DFT results

Within r2SCAN with HSE06's shift, non-crystalline 60SiO2·40CaO (remark: a learned potential made the glass) is found to have a calculated optical band gap (Tauc) of 6.51 eV and a RI at 633 nm of 1.614. Within r2SCAN with HSE06's shift, non-crystalline Si0.95Sr0.05O0.818N0.755 (remark: a learned potential made the glass) is found to have a calculated optical band gap (Tauc) of 5.12 eV and a RI at 633 nm of 1.752. amorphous Ti51Hf49 oxide was studied in r2SCAN with HSE06's shift (remark: a learned potential made the glass), where its calculated optical band gap (Tauc) equals 4.22 eV and its RI at 633 nm equals 2.242. non-crystalline 77Al2O3·23MgO was studied in r2SCAN with HSE06's shift (remark: a learned potential made the glass), where its calculated optical band gap (Tauc) equals 5.37 eV and its RI at 633 nm equals 1.661. non-crystalline 41.8La2O3·58.2ZrO2 was studied in r2SCAN with HSE06's shift (remark: a learned potential made the glass), where its calculated optical band gap (Tauc) equals 5.23 eV and its RI at 633 nm equals 2.096. non-crystalline 77.9ZrO2·16.8SiO2·5.3Sc2O3 was studied in r2SCAN with HSE06's shift (remark: a learned potential made the glass), where its calculated optical band gap (Tauc) equals 5.26 eV and its RI at 633 nm equals 2.085. Within r2SCAN with HSE06's shift, non-crystalline 65.5SiO2·19.5CaO·8Al2O3·6.9B2O3 (remark: a learned potential made the glass) is found to have a calculated optical band gap (Tauc) of 6.89 eV and a RI at 633 nm of 1.551. non-crystalline Al0.8Zr0.2O1.265N0.223 was studied in r2SCAN with HSE06's shift (remark: a learned potential made the glass), where its calculated optical band gap (Tauc) equals 4.44 eV and its RI at 633 nm equals 1.882. Within r2SCAN with HSE06's shift, non-crystalline 62.1HfO2·19.3Y2O3·18.6Al2O3 (remark: a learned potential made the glass) is found to have a calculated optical band gap (Tauc) of 5.62 eV and a RI at 633 nm of 1.958. Within r2SCAN with HSE06's shift, non-crystalline In20Ge30Te50 (remark: a learned potential made the glass; this method failed a lab check: Tauc gap, between like materials) is found to have a calculated optical band gap (Tauc) of 0.448 eV. non-crystalline 34.2Ta2O5·45.6SiO2·20.1HfO2 was studied in r2SCAN with HSE06's shift (remark: a learned potential made the glass), where its calculated optical band gap (Tauc) equals 4.92 eV and its RI at 633 nm equals 1.887. Within r2SCAN with HSE06's shift, non-crystalline 73.4SiO2·13.9B2O3·7.6Na2O·5.1P2O5 (remark: a learned potential made the glass) is found to have a calculated optical band gap (Tauc) of 7.36 eV and a RI at 633 nm of 1.477. non-crystalline 66.7HfO2·18.7Lu2O3·14.7La2O3 was studied in r2SCAN with HSE06's shift (remark: a learned potential made the glass), where its calculated optical band gap (Tauc) equals 5.48 eV and its RI at 633 nm equals 2.047. amorphous Sb39Ge23Se38 was studied in r2SCAN with HSE06's shift (remark: a learned potential made the glass; this method failed a lab check: Tauc gap, between like materials), where its calculated optical band gap (Tauc) equals 0.505 eV. Within r2SCAN with HSE06's shift, non-crystalline 50TiO2·34MgO·16ZrO2 (remark: a learned potential made the glass) is found to have a calculated optical band gap (Tauc) of 4.26 eV and a RI at 633 nm of 2.166. Within r2SCAN with HSE06's shift, non-crystalline 44.3B2O3·36.1ZrO2·12.3K2O·7.4Al2O3 (remark: a learned potential made the glass) is found to have a calculated optical band gap (Tauc) of 5.78 eV and a RI at 633 nm of 1.653.